Compound, Symmetry, System, Functional, Remark, Result
trigonal PtSnO, P3m1, -, DFT-LDA, -, lowest ω_opt(Γ) (< 0 if imaginary) 120.6 1/cm
monoclinic MoSbAs, C2/m, -, DFT (PBEsol), -, lowest ω_opt(Γ) (< 0 if imaginary) 100.6 1/cm
Al2Ga2Sb3As, P3m1, -, DFT-LDA, -, lowest ω_opt(Γ) (< 0 if imaginary) 37.97 1/cm
Nb3CrC4, Pm-3m, -1% biaxial strain in the (001) plane, DFT (PBEsol), -, lowest ω_opt(Γ) (< 0 if imaginary) 171.5 1/cm
monoclinic lithium platinate (Li2PtO3), C2/m, at 15 GPa, r2SCAN+D3(BJ), -, lowest ω_opt(Γ) (< 0 if imaginary) 169.6 1/cm; average high-frequency dielectric constant 5.123; isotropically averaged refractive index n(λ → ∞) 2.264
hexagonal-diamond Ge, P63/mmc, +2% uniaxial strain along [1-100], Tersoff (force field), -, lowest ω_opt(Γ) (< 0 if imaginary) 108.4 1/cm
tetragonal In5As4Sb, I-4m2, +2.4% uniaxial strain along [001], SOGGA, -, lowest ω_opt(Γ) (< 0 if imaginary) 34.49 1/cm
orthorhombic Nb2Ni, Fmmm, -, DFT (PBEsol), -, lowest ω_opt(Γ) (< 0 if imaginary) 128.0 1/cm
triclinic Sn2S3Se, P-1, "+1.6% biaxial strain in the (100) plane, other dimensions held", rVV10, -, lowest ω_opt(Γ) (< 0 if imaginary) 60.10 1/cm
orthorhombic Hg3Se2Te, C222, -, Stillinger-Weber (force field), -, lowest ω_opt(Γ) (< 0 if imaginary) 48.50 1/cm
cubic ZrPtNi4, F-43m, -, r2SCAN meta-GGA, -, lowest ω_opt(Γ) (< 0 if imaginary) 126.3 1/cm
orthorhombic MgCdZn4O6, Pmm2, -, PET-OMat-S+D3(BJ) (machine-learned potential), -, "lowest ω_opt(Γ) (< 0 if imaginary) 50.70 1/cm; average κ_L at 300 K 13.55 W/(m K); mean phonon thermal conductivity κ_ph at 300 K, excluding phonon-isotope scattering 14.49 W/(m K)"
tetragonal TiAuIn2, P4/mmm, -2.4% uniaxial strain along [001], DFT (PBEsol), -, lowest ω_opt(Γ) (< 0 if imaginary) 58.82 1/cm
trigonal CsTl2I3, P-3m1, -, WC, -, lowest ω_opt(Γ) (< 0 if imaginary) 30.08 1/cm
cubic ScPtAgIn, F-43m, -, DFT (PBEsol), -, lowest ω_opt(Γ) (< 0 if imaginary) 77.72 1/cm; conduction-electron mean free path at 300 K 5.160 nm
tetragonal TiCuSi2, P4/nmm, -, r2SCAN meta-GGA, -, lowest ω_opt(Γ) (< 0 if imaginary) 147.0 1/cm
Li2MgCdBiSb, Pmm2, +3.6% shear strain between [001] and [100], HSE06 hybrid DFT, -, lowest ω_opt(Γ) (< 0 if imaginary) 49.73 1/cm
monoclinic Lu2C3N6, C2/m, -, DFT (PBEsol), -, "lowest ω_opt(Γ) (< 0 if imaginary) 83.90 1/cm; average high-frequency dielectric constant 4.792; average κ_L at 300 K 9.395 W/(m K); mean phonon thermal conductivity κ_ph at 300 K, excluding phonon-isotope scattering 9.399 W/(m K); isotropically averaged refractive index n(λ → ∞) 2.189"
NiSi2, P4/mmm, -, HSE06 hybrid DFT, -, lowest ω_opt(Γ) (< 0 if imaginary) 183.4 1/cm
tetragonal PtRhAl2, I4/mmm, -, vdW-DF2, -, lowest ω_opt(Γ) (< 0 if imaginary) 11.35 1/cm
tetragonal PbSnSe2, P4/mmm, +1.6% biaxial strain in the (001) plane, DFT-LDA, -, lowest ω_opt(Γ) (< 0 if imaginary) -48.32 1/cm
orthorhombic In4P3As, Amm2, -, DFT (PBEsol), -, "lowest ω_opt(Γ) (< 0 if imaginary) 44.72 1/cm; average κ_L at 300 K 33.55 W/(m K); mean phonon thermal conductivity κ_ph at 300 K, excluding phonon-isotope scattering 33.68 W/(m K)"
cubic ScZrRuPt, F-43m, "+2% biaxial strain in the (001) plane, other dimensions held", SOGGA, -, lowest ω_opt(Γ) (< 0 if imaginary) 101.8 1/cm
trigonal Ta3V3CN2, P3m1, -, DFT (PBEsol), -, lowest ω_opt(Γ) (< 0 if imaginary) 60.74 1/cm; 300 K lattice-scattering resistivity in the basal plane 23.31 micro-ohm cm; phonon contribution to the c-axis resistivity at 300 K 21.30 micro-ohm cm; λ_ep 0.361; conduction-electron mean free path at 300 K 5.864 nm
InGa4N2As3, R3m, at 6 GPa, DFT (PBEsol), -, lowest ω_opt(Γ) (< 0 if imaginary) 18.54 1/cm
rhombohedral In5P2AsN2, R3m, -, MACE-MPA-0 (machine-learned potential), -, lowest ω_opt(Γ) (< 0 if imaginary) 34.81 1/cm
monoclinic TlSbF4, C2, -1% biaxial strain in the (001) plane, DFT (PBEsol), doubtful: it relaxed to a cell whose proportions differ from the given one's by over 8%, lowest ω_opt(Γ) (< 0 if imaginary) 41.53 1/cm
Ti2Rh, I4/mmm, "-3% uniaxial strain along [001], other dimensions held", r2SCAN meta-GGA, -, lowest ω_opt(Γ) (< 0 if imaginary) 184.5 1/cm
beta-HgS, F-43m, +0.5% uniaxial strain along [001], PET-MAD-S 1.6+D3(BJ) (machine-learned potential), -, lowest ω_opt(Γ) (< 0 if imaginary) 156.6 1/cm
Ti2PdSb3, P-4m2, on the lattice of Hf2PdSb3, MACE-MPA-0 (machine-learned potential), -, lowest ω_opt(Γ) (< 0 if imaginary) -50.52 1/cm
monoclinic CaIn2SiGe, C2/m, -, DFT (PBEsol), -, lowest ω_opt(Γ) (< 0 if imaginary) 48.12 1/cm
trigonal K2GeSnBi2, P3m1, -, PET-MAD-S 1.6 (machine-learned potential), -, lowest ω_opt(Γ) (< 0 if imaginary) 29.30 1/cm